First-principles data

Calculations on the reaction Si-O + HCl → Si-Cl + H-O of one molecule with one Si-O bond in SiO2 (amorphous, densified) (attack on Si bonded to 4 O, cleaving one typical 1.63 Å bond to O that bridges 2 Si at 124°) with r²SCAN on r²SCAN+rVV10 geometries (remark: barely checked against measurements; the glass is a bond-switching model; probably about 0.2 eV too low, to judge by coupled cluster on molecules; the attacked bond doesn't fully break) yield an energy of the transition state with respect to the separated reactants (free molecule and glass) of 2.58 eV and an energy barrier relative to the most stable pre-reaction complex at the bond of 0.93 eV.